DFT results

According to RPBE, S substituting for Al at the Σ5 (310)[001] symmetric tilt grain boundary in θ-CuAl2 (one solute atom per 0.91 nm²) (remark: not checked against measurements) has a ΔE_seg for the lowest-energy segregation site, bulk CuAl2 substitutional reference (negative = attractive) of -0.96 eV.